Calculated properties

With DFT (r2SCAN), we obtain for Ni4TiSi3 in Cmm2 a bulk modulus of 183 GPa. Calculations on tetragonal Ag9Au in P4/m, tetragonal with SevenNet-0 (machine-learned potential) yield a bulk modulus of 95 GPa. With MACE-MPA-0 (machine-learned potential), we obtain for orthorhombic LaBiSc2O6 in Pmn2_1, orthorhombic a bulk modulus of 148 GPa. With PET-OMAD-S (machine-learned potential), we obtain for trigonal Sc3ZrIn2C2 in P-3m1, trigonal a bulk modulus of 85 GPa. Calculations on tetragonal LiHg2AlSe4 in I-4, tetragonal with DFT (PBEsol) yield a bulk modulus of 44 GPa. With MACE-MPA-0 (machine-learned potential), we obtain for monoclinic HfTi3Se8 in C2/m, monoclinic a bulk modulus of 44 GPa. With optB86b-vdW, we obtain for MgZrCoIn in F-43m a bulk modulus of 109 GPa. With PET-MAD-S 1.6 (machine-learned potential), we obtain for orthorhombic Zn4SSe2Te in Pmm2, orthorhombic a bulk modulus of 59 GPa. With MACE-MPA-0+D3(BJ) (machine-learned potential), we obtain for monoclinic YLuMg2P2O2 in P2/m, monoclinic a bulk modulus of 106 GPa. Calculations on CrVO4-type GaPO4 in Cmcm, orthorhombic with DFT (r2SCAN) yield a bulk modulus of 125 GPa. Calculations on tetragonal Nb2Ti2BiSb in I4mm, tetragonal with DFT (r2SCAN) yield a bulk modulus of 99 GPa. With SevenNet-0 (machine-learned potential), we obtain for CsLi2Cl3 in P-4m2 (on the lattice of CsLi2Br3) a bulk modulus of 5 GPa.